Compound & Space group & System & Functional & Calculated band gap E$_{g}$ [eV] \\
\hline
InSbSe & Pm, No. 6 & - & HSE06+D3(BJ) & 1.43 \\
TiPtRu$_{2}$ & P4/mmm, No. 123 & on the lattice of TiPtNi2 & HSE06 & 0.00 \\
InB$_{3}$P$_{2}$Sb$_{2}$ & C2, No. 5 & - & HSE06 & 0.56 \\
ScGe2NbO6 & Amm2 & - & r2SCAN & 3.25 \\